Calculated properties

Compound  Symmetry  Case  Method  Remark  Result
TaPd9Ga2  P4/mmm  -  HSEsol  -  density of states within about 0.4 eV of the Fermi energy 0.297 states/eV per atom
Sn$_4$Ta$_4$TeSe$_3$  I4mm  biaxially strained by +1% in the (001) plane  r2SCAN+SOC  -  density of states within about 0.4 eV of the Fermi energy 0.394 states/eV per atom
TiCoRhSi  Cmmm  -  r2SCAN+rVV10  -  density of states within about 0.4 eV of the Fermi energy 0.600 states/eV per atom
Hf3Zr2CrN6  P2/m  +2% uniaxial strain along [100]  r²SCAN  -  density of states within about 0.4 eV of the Fermi energy 0.314 states/eV per atom; spin polarization around the Fermi energy -0.72 %; maximum local spin moment 2.467 μB
Ta$_3$Tl$_2$S$_6$  R32  -  r²SCAN  -  density of states within about 0.4 eV of the Fermi energy 0.264 states/eV per atom
Hf2TiCrN4  Imma  -  GGA-PBEsol  -  density of states within about 0.4 eV of the Fermi energy 0.405 states/eV per atom; spin polarization around the Fermi energy -13.64 %; maximum local spin moment 1.376 μB
VZr$_3$Se$_5$Te$_3$  P3m1  -  optB88-vdW  -  density of states within about 0.4 eV of the Fermi energy 0.426 states/eV per atom; spin polarization around the Fermi energy 44.42 %; maximum local spin moment 1.704 μB
Al$_4$Nb$_3$C$_6$  R-3m  -  r²SCAN  -  density of states within about 0.4 eV of the Fermi energy 0.237 states/eV per atom
La4PtSeS2  P2/m  -  HSE  -  density of states within about 0.4 eV of the Fermi energy 0.514 states/eV per atom
CaV$_2$S$_4$  Pnma  -  MS-PBEl  doubtful: the average over energy may be far from the value at the Fermi level itself, and can even change the other way  density of states within about 0.4 eV of the Fermi energy 0.285 states/eV per atom
Os$_2$PO$_5$  I4$_1$/amd  -  GGA-PBEsol  -  density of states within about 0.4 eV of the Fermi energy 0.117 states/eV per atom
Gd$_9$ZnGa$_2$  Cmmm  -  optPBE-vdW  -  density of states within about 0.4 eV of the Fermi energy 2.342 states/eV per atom; spin polarization around the Fermi energy -51.31 %; maximum local spin moment 6.987 μB
Y$_3$P$_2$Bi  P-3m1  pressure: 4 GPa  r²SCAN  -  density of states within about 0.4 eV of the Fermi energy 0.211 states/eV per atom
Ga5B2N5P2  R3m  -  rev-vdW-DF2  -  density of states within about 0.4 eV of the Fermi energy 0.256 states/eV per atom
HfPtCuIn  F-43m  -  GGA-PBEsol  -  density of states within about 0.4 eV of the Fermi energy 0.361 states/eV per atom
Fe$_{14}$CoCd  Cmmm  -  GGA-PBEsol  -  density of states within about 0.4 eV of the Fermi energy 0.931 states/eV per atom; spin polarization around the Fermi energy 12.16 %; maximum local spin moment 2.376 μB
NiPtAg$_4$Cu$_{10}$  Pm  uniaxially strained by +3% along [001]  MVS  -  density of states within about 0.4 eV of the Fermi energy 0.374 states/eV per atom
Sn$_4$WSe$_{10}$  R3m  -  rVV10  -  density of states within about 0.4 eV of the Fermi energy 0.432 states/eV per atom
NbWFe$_2$Co$_8$  P-4m2  biaxially strained by +2.25% in the (100) plane  GGA-PBEsol  -  density of states within about 0.4 eV of the Fermi energy 1.318 states/eV per atom; spin polarization around the Fermi energy -50.63 %; maximum local spin moment 2.666 μB; E$_{strained}$ − E$_{unstrained}$ 14.21 meV atom⁻¹; avg. in-plane stress (+ = tension) 8.578 GPa
Fe$_2$Co$_2$Cu$_5$Au$_3$  Cm  biaxially strained by -1% in the (001) plane  HSE12s  -  density of states within about 0.4 eV of the Fermi energy 0.236 states/eV per atom; spin polarization around the Fermi energy -8.31 %; maximum local spin moment 3.520 μB
W$_3$VS$_8$  P-6m2  using the W$_3$VSe$_8$ cell parameters  HSE  -  density of states within about 0.4 eV of the Fermi energy 0.044 states/eV per atom; spin polarization around the Fermi energy 33.45 %; maximum local spin moment 1.264 μB
Hf3Zr2TiCu6  Cmm2  -  r²SCAN  -  density of states within about 0.4 eV of the Fermi energy 0.536 states/eV per atom
MgZnCu$_2$N  P4/mmm  -  HSE  -  density of states within about 0.4 eV of the Fermi energy 0.244 states/eV per atom
Pd3Bi2Se2  C2/m  +1.5% uniaxial strain along [001], other dimensions held  vdW-DF  -  density of states within about 0.4 eV of the Fermi energy 0.386 states/eV per atom; E$_{strained}$ − E$_{unstrained}$ 1.251 meV atom⁻¹; applied uniaxial stress (σ > 0 for tension) 1.072 GPa